First-principles data

When the etch step Br2(g) → Br (on 1 C and 1 Si) + Br (on 1 Si) (Br2 breaking its Br-Br bond) on 4H-SiC(11-20), bare (1.07 nm² surface cell) is calculated with RPBE//r²SCAN+rVV10 (remark: not checked against measurements), the adsorption energy E<sub>ads</sub> prior to reaction, with negative values for exothermic adsorption is -0.70 eV, the reaction energy from the separated reactants to the product is -1.17 eV and the reaction energy ΔE for the same dissociation step (most stable product found relative to the isolated reactants, possibly bonded differently than in the equation) is -2.16 eV.

We ran r2SCAN on a chlorine atom occupying an arsenic lattice site (Cl<sub>As</sub>) in cubic GaAs (C2v-symmetric defect, net charge 0) and found that its mean bond length d_Cl–Ga from the defect Cl to its 2 nearest Ga atoms (64-atom host supercell, 1×1×1 k-mesh) is 2.408 Å and its total spin magnetic moment is 0 μB.

When an N atom (bonded to 2 C and Hf, and to Hf of the surface) of intact adsorbed Hf(NEtMe)4 on fluorinated monoclinic HfO2(-111), with 18.3 F per nm² (coverage 0.76 per nm²) is calculated with r²SCAN on r²SCAN+rVV10 geometries (remark: the surface is metastable, as it has a lower form; a bond of the surface opens), the ground-state partial charge on N from Bader analysis is -1.31 e, the Bader charge of N with the core hole (hole charge included) is -1.22 e and the ΔN<sub>Bader</sub> of the adsorbate (core-hole state minus ground state, overestimates charge transfer) is 0.22.

We ran RPBE//r²SCAN+rVV10 on the reaction Co* + 2 Hhfac(g) → Co(hfac)2(g) + H2(g) at the added Co atom (originally bonded to 3 Co) on Co(0001) with an adatom (1.31 nm² surface cell) (remark: not checked against measurements; another spin state is close in energy) and found that its overall reaction energy, normalized per atom removed is -0.23 eV.

When the reaction Cu(hfac)(cod)* → Cu(CF3C(O)CC(CF3)O)(cod)* + H* on Al-terminated θ-CuAl2(001) precovered with 3.8 C2H5 per nm² (1.83 nm² cell, cod: 1,5-cyclooctadiene, hfac: hexafluoroacetylacetonate) is calculated with harmonic transition-state theory on optB88-vdW//rev-vdW-DF2 (remark: the same calculation in rev-vdW-DF2 missed its lab check on clean surfaces' barriers; the surface itself rearranges; the layer rearranges into a higher form than its reference, and a lower one may exist; may be too fast, as any rise to the separated fragments isn't counted), the log₁₀ of the reaction probability per gas-surface collision at 300 °C, without blocking by the layer is -3.5.

We ran HSE06 on r²SCAN geometries on a Ga atom (neighbours O at 1.83, 1.86, 2.00 and 2.19 Å; H at 1.67 Å; nearest metal Ga at 2.96 Å; 1.67 Å from the defect) at an O vacancy holding one H (charge 0; as H on metal; the missing O was bonded to 2 Ga and 1 Zn; nearest metals Zn at 1.7 Å, Ga at 2.1 Å, Ga at 2.1 Å, Ga at 3.4 Å and Zn at 3.4 Å) in amorphous Ga-Zn oxide (Ga:Zn = 1:2) (remark: a learned potential made the glass; it may ionize in a larger cell; this form is never the stable one in HSE06) and found that its s-projected atomic spin population (PAW sphere) is 0.020 electrons, its p-electron spin moment of the atom within its PAW sphere is 0.029 electrons and its local d spin magnetization in the PAW sphere is 0.005 electrons.

When the gas-phase dissociative electron attachment e⁻ + TaCl<sub>4</sub>(hfac) → TaCl<sub>4</sub> + hfac⁻ (hfac: hexafluoroacetylacetonato) is calculated with B2GP-PLYP-D3(BJ)//ωB97X-D3(BJ) (remark: not checked against measurements), the thermochemical threshold at 0 K is 0.42 eV.

We ran PBEsol ΔSCF on r²SCAN+rVV10 geometries on a C atom (in C6H14O2Ti; bonded to H, O and 2 C; one of 2 alike) of the adsorbed product of the step O-H* + O-Ti(OiPr)3* → (O)2Ti(OiPr)2* + iPrOH (earlier: Ti(OiPr)4 binds at O-H and loses OiPr as iPrOH) on a-InGaZnO<sub>4</sub> (6.9 OH/nm²) (0.86 nm⁻² coverage) (remark: not checked against measurements; one small patch, and a learned potential made the glass; the surface is metastable, as it has a lower form; the product may have lower forms) and found that its core-level C 1s binding-energy shift (relative to C bonded to H, O and 2 C in gaseous Ti(OiPr)4) is -0.54 eV.

We ran r²SCAN+rVV10 on the reaction O-TaCl4* + AlEt3 → O-TaEtCl3* + AlEt2Cl (ligand swap with a co-reactant; following O-H* + TaCl5 → O-TaCl4* + HCl; the grafted Ta is bonded to one O and one OH of the surface) on α-cristobalite SiO<sub>2</sub>(101) with 4.9 Q3 silanols (single Si-OH) per nm² (1.63 nm² surface cell) and found that its zero-point energy correction to the activation energy from the adsorbed state is -0.02 eV, its ZPE(TS) − ZPE(separated reactants) is -0.01 eV, its ΔZPE_ads before reaction is 0.01 eV and its zero-point vibrational energy (ZPVE) correction to the reaction energy between separated reactants and separated products is -0.01 eV.

We ran HSE06 on an aluminum atom occupying a lanthanum lattice site paired with an yttrium atom occupying a lanthanum lattice site (Al<sub>La</sub>–Y<sub>La</sub>) in hexagonal La<sub>2</sub>O<sub>3</sub> (P-3m1) (charge -1, spin 1/2, about Cs symmetry, nucleus: Al with 4 O at 1.78 to 1.82 Å, 1 Y at 3.19 Å and 2 La at 3.24 Å, part of the defect, 3.19 Å from the atom with the most spin) (remark: the isotropic part lacks core polarization) and found that its ²⁷Al Fermi contact coupling A<sub>iso</sub> is 16.9 MHz and its axial part b of the aluminum-27 hyperfine interaction (A∥ = A<sub>iso</sub> + 2b) is 0.44 MHz.

When a titanium atom occupying an yttrium lattice site (Ti<sub>Y</sub>) in bixbyite Y<sub>2</sub>O<sub>3</sub> (charge state 0, total spin 1/2, Y site with CN = 6 (avg. Y–O 2.28 Å), point group ≈ S<sub>6</sub>) is calculated with DD-PBE0 on HSE06 geometries, the net spin magnetization summed over all O sites is 0.07 electrons, the net spin magnetization summed over all Ti sites is 0.92 electrons and the net spin magnetization summed over all Y sites is 0.01 electrons.

We ran ωB97M-V/SMD//B3LYP-D4 on Si–Ge scission of Si(OSiH<sub>3</sub>)<sub>2</sub>(GeH<sub>3</sub>)–GeH<sub>3</sub> (cluster model, SiGe under native oxide) by F⁻ in aqueous solution (microsolvated by 3 extra waters, 1 mol/L etchant, associative route) (remark: this method missed its lab check) and found that its ΔG‡(TS1) vs. separated reactants (Si–F formation, 25 °C) is 31.5 kJ/mol.